Simulation summary

[r2SCAN+rVV10] NaAc5S8 (I-4): volume = 26.0 A^3/atom
[r2SCAN+rVV10] La6Bi3Te2Se (C2/m, #12): volume = 34.1 A^3/atom
[r2SCAN+rVV10] Ca2LaN (P4/nmm): volume = 28.9 A^3/atom
[r2SCAN] Ca3Au2As (P-3m1, #164): volume = 23.6 A^3/atom
[r2SCAN] Mn2Fe4GeSi (R-3m, #166): volume = 11.7 A^3/atom
[r2SCAN] BaCa2AgF8 (P-1, #2): volume = 15.2 A^3/atom
[r2SCAN+rVV10] LiSr2InI6 (R3, #146): volume = 41.8 A^3/atom
[r2SCAN] Fr2Np2O7 (C2/m, #12): volume = 20.1 A^3/atom
[r2SCAN] La6AgIn3 (P21/m): volume = 31.2 A^3/atom
[r2SCAN] La4NiPt3 (Pmm2, #25): volume = 24.8 A^3/atom
[r2SCAN] Y4GeSe3 (I4/mmm, #139): volume = 24.4 A^3/atom
[r2SCAN+rVV10] Ba2TeS (R3m): volume = 37.6 A^3/atom